Simulation summary

HSE06 hybrid DFT gives a (101)-cut slab of manganese(II) nitride (Mn<sub>3</sub>N<sub>2</sub>) (t ≈ 11 Å, outermost Mn atoms replaced with Cd) a calculated energy gap of 0.0 eV.
HSE06 hybrid DFT predicts that phosphorus-site arsenic in LaPd<sub>4</sub>P<sub>2</sub> (space group P4<sub>2</sub>/mnm) (1 out of 8) has a DOS within ~0.4 eV of E<sub>F</sub> of 0.416 states/eV per atom.
DFT (PBEsol) gives titanium-site molybdenum in Ti<sub>6</sub>Co<sub>7</sub>Al<sub>16</sub> (space group Fm-3m) (1 out of 6) a substitutional energy of 0.4 eV.
TM gives a two-dimensional crystal of ZrVTe<sub>4</sub> (space group P2/m) (1L nanosheet) (remark: doubtful: it includes the strain energy of another functional's geometry) a formation energy of -0.6 eV/atom.
MACE-MPA-0 (machine-learned potential) predicts that HfTi3Cu2 (space group P4mm) has a bulk modulus K of 126 GPa.
HSE06 hybrid DFT predicts that the UTcC<sub>2</sub> (001) surface (space group Pnma) (11.0-Å-thick slab) has a workfunction of 4.8 eV.
PET-MAD-S 1.6 (machine-learned potential) predicts that ordered Ba<sub>3.5</sub>Sr<sub>0.5</sub>PbTe<sub>5</sub> (space group Amm2) has an atomic volume of 41 Å³ per atom.
HSE06 hybrid DFT predicts that ordered Rb<sub>0.5</sub>Na<sub>0.5</sub>PbSb<sub>0.5</sub>As<sub>0.5</sub> (space group Cm) has an atomic volume of 35 Å³ per atom.